Task: estimate the r2SCAN result for Re2OsIr (P-6m2).
Answer: formation energy per atom -0.16 eV atom⁻¹

Task: estimate the r2SCAN result for AgCuF5 (C2/c).
Answer: formation energy per atom -1.53 eV atom⁻¹

Q: What does HSE06+D3 give for Cu3SbTe2Br2 (Pmma)?
A: The formation energy per atom is -0.09 eV atom⁻¹.

Task: estimate the r²SCAN+rVV10 result for CsLaIn4I8 (P1).
Answer: formation energy per atom -1.03 eV atom⁻¹

Task: estimate the r²SCAN+U result for V4O7 (P-1).
Answer: formation energy per atom -2.50 eV atom⁻¹
Experiment gives it a formation enthalpy of -631 kcal/mol (298 K).

Q: What does r2SCAN give for SrTa2O6 (Pnma)?
A: The formation energy per atom is -3.30 eV atom⁻¹.

Task: estimate the r²SCAN+rVV10 result for TiP2O7 (P4bm).
Answer: formation energy per atom -2.59 eV atom⁻¹

Task: estimate the r²SCAN+rVV10 result for CdSb2O4 (P21/m).
Answer: formation energy per atom -1.42 eV atom⁻¹

Task: estimate the r2SCAN result for TiC2 (C2/c).
Answer: formation energy per atom 0.04 eV atom⁻¹

Task: estimate the r²SCAN+rVV10 result for GaSn2Ge2 (I-4).
Answer: formation energy per atom 0.21 eV atom⁻¹

Task: estimate the r²SCAN0 result for orthorhombic Ba2SiO4 (Pnma).
Answer: formation energy per atom -3.31 eV atom⁻¹
Measurements on it find a formation enthalpy of -2287.8 kJ/mol, or -3.3874 eV/atom (298 K).

Task: estimate the r2SCAN result for Hf2HgC (R-3m).
Answer: formation energy per atom -0.72 eV atom⁻¹

Q: What does r2SCAN give for BPON2 (Cc)?
A: The formation energy per atom is -1.20 eV atom⁻¹.

Q: What does r2SCAN give for ordered Hf1.5Ti0.5NiPdGe2 (Cmm2)?
A: The formation energy per atom is -0.75 eV atom⁻¹.

Q: What does r2SCAN give for Al2BiSb2 (P3m1)?
A: The formation energy per atom is -0.19 eV atom⁻¹.

Q: What does r2SCAN give for C15 Laves phase TaV2?
A: The formation energy per atom is -0.12 eV atom⁻¹.

Task: estimate the r2SCAN result for YSc5N6 (C2/m).
Answer: formation energy per atom -2.10 eV atom⁻¹

Task: estimate the r2SCAN result for Sm3O3(PO4) (C2/m).
Answer: formation energy per atom -3.50 eV atom⁻¹

Task: estimate the r2SCAN result for MgHf3N (Pm-3m).
Answer: formation energy per atom -0.70 eV atom⁻¹

Q: What does r2SCAN give for Mn3Ge (Cmcm)?
A: The formation energy per atom is -0.12 eV atom⁻¹.

Q: What does r2SCAN give for Pd5HgS (P4/mmm)?
A: The formation energy per atom is -0.24 eV atom⁻¹.

Task: estimate the HSE06 result for Ba2LaAs2I (P-3m1).
Answer: formation energy per atom -1.68 eV atom⁻¹

Task: estimate the r2SCAN result for Li2Pt (P6/mmm).
Answer: formation energy per atom -0.56 eV atom⁻¹

Q: What does r2SCAN give for Ca2Al3C4 (R-3m)?
A: The formation energy per atom is -0.29 eV atom⁻¹.